{"compound": "α-cristobalite SiO2(101) surface with a single-silanol density of 4.9 nm⁻²", "system": "reaction O-Fe(iPr-amd)* + HCOOH → O-Fe(O2CH)* + HiPr-amd (co-reactant's ligand exchange; following O-H* + Fe(iPr-amd)2 → O-Fe(iPr-amd)* + HiPr-amd; the grafted Fe is bonded to one O and one OH of the surface; iPr-amd = N,N'-diisopropylacetamidinato), 1.63 nm² cell", "method": "r2SCAN+rVV10", "zero-point correction to the activation barrier (from the adsorbed state) [eV]": -0.01, "zero-point correction to the transition-state energy (relative to the separated reactants) [eV]": 0.00, "zero-point correction to the adsorption energy before reaction [eV]": 0.01, "zero-point correction to the reaction energy (from the separated reactants to the separated products) [eV]": 0.04}
{"compound": "Ge(100)-(2×1), with one H on each dimer atom", "system": "etch step (*Ge)2(*GeH)Ge• + CHF3(g) → (*Ge)2(*GeH)GeF + CHF2(g) (the dangling bond taking F from CHF3), 1.28 nm² cell", "method": "r2SCAN+rVV10", "zero-point correction to the activation barrier (from the adsorbed state) [eV]": -0.10, "zero-point correction to the transition-state energy (relative to the separated reactants) [eV]": -0.09, "zero-point correction to the adsorption energy before reaction [eV]": 0.01, "zero-point correction to the reaction energy (from the separated reactants to the separated products) [eV]": -0.11}